Computed values

Compound & Symmetry & Method & Result \\
\hline
ordered BiSbSe1.5S0.5Te & Pm & HSE06+D3(BJ) & calculated min. direct gap 0.915 eV \\
NiPd2RuGe2 & P-4m2 & MACE-MPA-0 (machine-learned potential) & C44 32.70 GPa \\